Calculations on a C vacancy near the SiO2/4H-SiC(11-20) interface (6.9 Å past interface 1 into 4H-SiC, position bonded to 4 silicon atoms) with HSE06 (remark: one site in one model; a metastable level; this method missed its lab check) yield a thermodynamic charge-state transition energy (-1/-2) measured from the valence band top of amorphous SiO2 of 5.06 eV and a depth of the (-1/-2) defect level below the conduction band edge of amorphous SiO2 of 2.41 eV.
With HSE06, we obtain for N_O near the a-HfO2/a-SiO2 interface (at a depth of 1.3 Å in amorphous HfO2 from interface 1, 3-fold coordinated by Hf) (remark: one site in one model; a metastable level; includes a wider rearrangement of the stack; not converged with the cell's size; this method missed its lab check) a thermodynamic charge-state transition energy (+1/0) measured from the valence band top of amorphous SiO2 of 2.88 eV and a depth of the (+1/0) defect level below the conduction band edge of amorphous SiO2 of 4.59 eV.
With HSE06, we obtain for a gallium vacancy near the interface of SiO2 with the two polar faces of Al0.25Ga0.75N (1.2 Å deep in Al0.25Ga0.75N from interface 2, the N-polar (000-1) face of Al0.25Ga0.75N in contact with SiO2, 4-fold N coordinated) (remark: one site in one model; the defect moves or rebonds away from this site; includes a wider rearrangement of the stack; not converged with the cell's size; this method missed its lab check) a thermodynamic charge-state transition energy (+3/+2) measured from the valence band top of amorphous SiO2 of 1.92 eV, a depth of the (+3/+2) defect level below the conduction band edge of amorphous SiO2 of 5.55 eV, a (+1/-2) charge transition level above the VBM of Al0.25Ga0.75N of 1.98 eV, a distance below the Al0.25Ga0.75N CBM of the Fermi level at which charge states +1 and -2 have equal formation energy of 1.74 eV, a thermodynamic charge-state transition energy (+1/-2) measured from the valence band top of amorphous SiO2 of 2.86 eV and a depth of the (+1/-2) defect level below the conduction band edge of amorphous SiO2 of 4.61 eV.
Calculations on oxygen interstitial near the heterointerface of an amorphous SiO2 film on amorphous InGaZnO4 (amorphous InGaZnO4 side of interface no. 1, distance 4.7 Å, bonding environment (1 In, 1 O, 1 Zn) for q = +2 and (1 Ga, 1 In, 1 Zn) for q = -2) with HSE06 (remark: one site in one model; not converged with the cell's size; its depth differs with its charge; this method missed its lab check) yield a thermodynamic charge-state transition energy (+1/0) measured from the valence band top of amorphous SiO2 of 1.64 eV and a depth of the (+1/0) defect level below the conduction band edge of amorphous SiO2 of 5.83 eV.
Calculations on a vacancy on the Si site near the interface of SiO2 and relaxed Si0.5Ge0.5 (001) (in the Si0.5Ge0.5, 8.9 Å away from interface 2, site bonded to 2 germanium and 2 silicon atoms) with HSE06 (remark: one site in one model; not converged with the cell's size; this method missed its lab check) yield a thermodynamic charge-state transition energy (-1/-2) measured from the valence band top of amorphous SiO2 of 4.76 eV and a depth of the (-1/-2) defect level below the conduction band edge of amorphous SiO2 of 2.71 eV.
Calculations on Sn on Si's site near the interface of SiO2 on Si0.75Ge0.25(001) strained to Si (at a depth of 1.1 Å in amorphous SiO2 from interface 1, 4-fold coordinated by O) with HSE06 (remark: one site in one model; one charge is only metastable; this method missed its lab check) yield a thermodynamic charge-state transition energy (0/-2) measured from the valence band top of amorphous SiO2 of 5.05 eV and a depth of the (0/-2) defect level below the conduction band edge of amorphous SiO2 of 2.42 eV.
With HSE06, we obtain for interstitial O near the interface of SiO2 on Si(111) (0.7 Å into the Si from interface 2, bonded to 2 Si at charge 0, bonded to 2 Si at charge -2) (remark: one site in one model; one charge is only metastable; its rebonding leaves an atom further out short of a bond; the defect moves or rebonds away from this site; its depth differs with its charge; this method missed its lab check) a thermodynamic charge-state transition energy (0/-2) measured from the valence band top of amorphous SiO2 of 5.96 eV and a depth of the (0/-2) defect level below the conduction band edge of amorphous SiO2 of 1.51 eV.